Calculated properties

DFT-LDA gives ordered Ba0.75Sr0.25O2 (Fmmm, No. 69) (remark: doubtful: it includes the strain energy of another functional's geometry) an energy of mixing from SrO2 and BaO2 in the Immm structure of 10.78 meV/atom.
DFT-LDA gives ordered Ba0.5Sr0.5O2 (Pmmm, No. 47) (remark: doubtful: it includes the strain energy of another functional's geometry) an energy of mixing from SrO2 and BaO2 in the Immm structure of 35.41 meV/atom.